{"compound": "amorphous SiO2 with 4.1 OH per nm²", "system": "MoO2Cl2 adsorbed on a full inhibitor layer of pinacolborane (bound by HBpin + H* → BC6H12O2* + H2; 2.8 per nm²), less one molecule per cell,, 1.45 nm² cell", "method": "HSE06-D3(BJ)//r2SCAN+rVV10", "remark": "not checked against measurements; one patch of a glass that a learned potential made; the slab has a lower form", "adsorption energy of the intact molecule, negative when bound [eV]": -0.77}
{"compound": "uncovered (111) face of rhodium", "system": "Cl atom (bonded to S; one of 2 alike) of intact adsorbed SOCl2, adsorption density 1.01 nm⁻²", "method": "r2SCAN ΔSCF on r2SCAN+rVV10 geometries", "remark": "at best metastable, as a reacted form is lower", "Cl 2p3/2 core-level binding energy (CLBE, Fermi-level reference, aligned to one measured peak) [eV]": 197.55}
{"compound": "isolated N adatom on clean β-Mo2N(001)", "method": "transition-state theory on r2SCAN+rVV10 with rev-vdW-DF2's prefactor", "remark": "this method missed its lab check on barriers; the slab's magnetism may be an artefact", "jump rate per path in the next-easiest direction after the easiest at 25 °C [s⁻¹]": 1.8e-27, "jump rate per path in the next-easiest direction after the easiest at 100 °C [s⁻¹]": 1.5e-19, "jump rate per path in the next-easiest direction after the easiest at 250 °C [s⁻¹]": 1.5e-10, "jump rate per path in the next-easiest direction after the easiest at 400 °C [s⁻¹]": 1.5e-05}
{"compound": "the gas-phase dissociation SnMe2Br2⁺ → SnMe2Br⁺ + Br", "method": "ωB97M-V//ωB97X-D3(BJ)", "remark": "not checked against measurements", "0 K dissociation energy [eV]": 0.91}
{"compound": "gas-phase dissociation MgCpBr⁻ → MgCp + Br⁻", "method": "ωB97M-V//ωB97X-D3(BJ)", "remark": "not checked against measurements", "0 K dissociation energy [eV]": 1.36}
{"compound": "wurtzite AlN:Mg,Zr (12.5 cation% Mg, 12.5 cation% Zr, substituted as whole cation columns along c)", "system": "fully relaxed Al36Mg6Zr6N48 supercell", "method": "HSE", "remark": "the same calculation in r2SCAN+rVV10 missed its lab check", "ordinary component of the high-frequency dielectric tensor, E ⊥ c": 4.55, "electronic contribution-only relative permittivity ε∞,33, 3 ∥ c": 4.73}
{"compound": "gas-phase oxidative addition Ru(PhEt) + Si2H6 → Ru(PhEt)(SiH3)2", "system": "PhEt: ethylbenzene", "method": "ωB97X-D3(BJ)", "remark": "a species has a lower, rearranged form; the bond is only partly broken in the product; a species is a high-lying triplet, not what would really form", "product-state d_Si–Si of the scissile bond after cleavage [Å]": 2.80, "Mayer bond index of the former Si–Si bond in the product": 0.32, "Ru-Si distance (shorter new bond in the product) [Å]": 2.37, "Ru-Si Mayer bond order (shorter new bond in the product)": 0.84, "Ru-Si distance (longer new bond in the product) [Å]": 2.38, "Ru-Si Mayer bond order (longer new bond in the product)": 0.82}
{"compound": "an extra Mg atom in organosilicate glass (SiCOH) with two methyl groups to three Si", "system": "charge +2, Fermi level at mid-gap, mean over cells' lowest sites", "method": "DD-PBE0 on r2SCAN geometries", "remark": "not checked against measurements; the glass is a bond-switching model", "solution energy with a gas-phase Mg atom as reference [eV]": -2.21}
{"compound": "layered hexagonal (held flat) AlN with Zn on 4.17% of the cation sites and Hf on 4.17% of the cation sites", "system": "stress-free, one quasi-random Al44Zn2Hf2N48 cell", "method": "GGA-PBEsol", "remark": "not checked against measurements", "energy relative to the wurtzite phase [meV per formula unit]": 170.5}
{"compound": "wz-ZnO with a cation-site Mg concentration of 75%", "system": "zero external stress, single Mg36Zn12O48 SQS cell, lowest-lying free (unconstrained) switching path found, 48-f.u. cell", "method": "HSE06 on r2SCAN+rVV10 geometries", "calculated energy gap (at the transition state) [eV]": 4.28}
{"compound": "aqueous half-reaction [MnF3(H2O)3] + e⁻ ⇌ [MnF3(H2O)3]⁻", "method": "PBE0-D3(BJ)/SMD//B3LYP-D4 with 12 explicit outer waters", "remark": "the method's mean absolute error on like measurements is 0.19 V", "standard reduction potential vs. SHE [V]": 0.68}
{"compound": "diamond (C)", "system": "Si_{i}, neutral charge state, spin magnetic moment 2 μB", "method": "PBEsol (partly with r2SCAN force constants) + T-matrix and Boltzmann transport", "remark": "the same calculation in r2SCAN missed its lab check; leaves out scattering by the defect's spin or reorientation; from a small supercell, whose images affect the defect strongly", "κL at 300 K with 1 × 10¹⁷ defects/cm³ [W/(m·K)]": 2290, "κ_lat(300 K) at a defect concentration of 1×10¹⁸ cm⁻³ [W/(m·K)]": 2120, "phonon thermal conductivity at 300 K and a defect density of 1 × 10¹⁹ cm⁻³ [W/(m·K)]": 1420, "lattice heat conductivity for 1 × 10²⁰ defects per cubic centimetre at 300 K [W/(m·K)]": 577}
{"compound": "gas-phase reaction SiCl(CH3)3 + Si(NH2)4 → Si(CH3)3(NHSi(NH2)3) + HCl", "system": "second reactant: a molecular model of an amino group; surface modeled: silicon nitride", "method": "transition-state theory with Eckart tunneling on ωB97M-V//ωB97X-D3(BJ)", "remark": "not checked against measurements", "log10 of the per-collision reaction probability at 100 °C in the high-pressure limit": -16.2, "log10 of the per-collision reaction probability at 200 °C in the high-pressure limit": -14.1, "log10 of the per-collision reaction probability at 300 °C in the high-pressure limit": -12.7, "log10 of the per-collision reaction probability at 400 °C in the high-pressure limit": -11.7}
{"compound": "gas-phase reaction InCl2(NHEt) → InCl2 + NHEt", "method": "CCSD(T)//PBE0-D3(BJ)", "remark": "not checked against measurements", "bond dissociation enthalpy (BDE) at 298 K [kJ mol⁻¹]": 264.9}
{"compound": "the aqueous equilibrium [Cu(C2O4)(H2O)]⁻ + C2O4²⁻ ⇌ [Cu(C2O4)2]³⁻ + H2O", "system": "ligand, in any protonation state: oxalate", "method": "ωB97M-V/SMD//B3LYP-D4 with 12 explicit outer waters", "remark": "this method missed its lab check; the method's mean absolute error on like measurements is 1.8 log units", "decadic logarithm of the complexation constant at 25 °C": 0.2, "standard Gibbs free energy change for the reaction at 25 °C [kJ mol⁻¹]": -1.3}
{"compound": "amorphous Al2O3 surface with an OH density of 7.2 nm⁻²", "system": "reaction Mo(C6H6)2 → Mo(C6H6)* + C6H6 at a full inhibitor layer of acetylacetone (enol) (bound by Hacac + OH* → C5H7O2* + H2O; 3.6 per nm²), A = 1.11 nm² per cell", "method": "HSE06-D3(BJ)//r2SCAN+rVV10", "remark": "not checked against measurements; a structure isn't fully relaxed; one patch of a glass that a learned potential made; the slab has a lower form", "reaction energy to the adsorbed products, relative to the separated reactants [eV]": 0.81, "energy of the separated products relative to the separated reactants [eV]": 1.36}
{"compound": "ferroelectric o-phase (Pca21) HfO2 (001) layer between two grounded Rh (111) contacts", "system": "8 cation monolayers, single-domain state, abrupt contacts to face-centred cubic Rh strained onto the film, P defined relative to centrosymmetric cubic fluorite", "method": "LDA on r2SCAN+rVV10 geometries", "remark": "not checked against measurements; the electrode is strained by up to 5.8%", "out-of-plane electric field in the film (negative when opposite to the polarization) [MV/cm]": 2.1}
{"compound": "baddeleyite-type HfO2", "system": "Co_{Hf}, charge +2, spin 3/2, about C1 symmetry, nucleus: O with 1 Co at 1.93 Å and 3 Hf at 2.22 to 2.67 Å, 1.93 Å from the atom with the most spin", "method": "HSE", "remark": "a lower, rearranged state exists; the ground state is unsure", "¹⁷O A-tensor eigenvalue of smallest magnitude [MHz]": 1.82, "intermediate-magnitude principal value of the ¹⁷O hyperfine tensor [MHz]": -3.83, "largest-magnitude principal value of the ¹⁷O hyperfine tensor [MHz]": -22.9, "core-polarization contribution to the ¹⁷O isotropic hyperfine coupling constant [MHz]": 5.85}
{"compound": "CH3F/Ru(0001) adsorption system", "method": "r2SCAN+rVV10//rev-vdW-DF2", "remark": "the same calculation in rev-vdW-DF2 missed its lab check on binding energies", "Gibbs adsorption energy within the harmonic approximation at 200 °C and 10 Pa [eV]": 0.61, "Gibbs adsorption energy within the harmonic approximation at 300 °C and 10 Pa [eV]": 0.80, "Gibbs adsorption energy within the harmonic approximation at 400 °C and 10 Pa [eV]": 1.00}
{"compound": "TiAl3-type Ga3Ta", "system": "geometry optimized at the r²SCAN level", "method": "LAK + Boltzmann transport with a constant mean free path", "remark": "the same calculation in r2SCAN missed its lab check; the mean Hall coefficient's sign depends on the scattering that is assumed", "initial slope dρ_H/dB of the ordinary Hall resistivity for B ∥ a at 295 K (negative if electron-like) [×10⁻¹⁰ m³/C]": -13.3, "initial slope dρ_H/dB of the ordinary Hall resistivity at 295 K for B ∥ c (negative if electron-like) [×10⁻¹⁰ m³/C]": 25.1, "orientationally averaged weak-field ordinary Hall coefficient at 295 K [×10⁻¹⁰ m³/C]": -0.472}
{"compound": "AsGa", "system": "N_{i}, defect charge of -1", "method": "HSE06 (partly with r2SCAN force constants) + T-matrix", "remark": "not checked against measurements; the defect's scattering is probably a little low; a weak resonance can come from the cell's size; from a small supercell, whose images affect the defect strongly; rough, as an atom is too loosely held to be harmonic", "resonant frequency of phonon–defect scattering [THz]": 1.4}
{"compound": "amorphous ternary oxide containing gallium and zinc in a mole ratio of 5 to 1", "system": "O atom (bonded to 2 Ga and 1 Zn; 2.71 Å from the defect) at an O vacancy (charge 0; the missing O was bonded to 2 Ga and 2 Zn; nearest metals Ga at 1.5 Å, Ga at 1.7 Å, Zn at 2.5 Å, Zn at 2.6 Å and Ga at 3.3 Å)", "method": "LAK on r2SCAN geometries", "remark": "such values missed their lab check; a learned potential made the glass", "¹⁷O NMR quadrupolar coupling parameter C_Q [MHz]": 5.47}
{"compound": "NbPV", "space_group": "Pnma", "system": "relaxed using the r2SCAN functional, b the shortest axis and c the longest", "method": "PBEsol + Boltzmann transport with a constant mean free path", "remark": "not checked against measurements", "orbital contribution to the transverse MR ratio (3-axis avg., B·λ = 100 T·nm) [%]": 2.9, "orbital contribution to the transverse MR ratio (3-axis avg., B·λ = 1000 T·nm) [%]": 61, "longitudinal orbital magnetoresistance Δρ/ρ at Bℓ = 100 T nm, averaged over three axes [%]": 1.4, "longitudinal orbital magnetoresistance Δρ/ρ at Bℓ = 1000 T nm, averaged over three axes [%]": 26}
{"compound": "ZnInGaO4", "space_group": "R3m", "system": "Ti on Ga's site, ordered model, charge +1, no free-carrier scattering, 1e20 defects/cm³, averaged over directions", "method": "r2SCAN + T-matrix and Boltzmann transport", "remark": "this method missed its lab check on dopants that give free carriers; the defect's scattering is probably a little low; the real, disordered material conducts heat much less well", "phonon thermal conductivity at 200 K [W/(m·K)]": 41.6, "phonon thermal conductivity at 400 K [W/(m·K)]": 16.9, "phonon thermal conductivity at 600 K [W/(m·K)]": 10.6}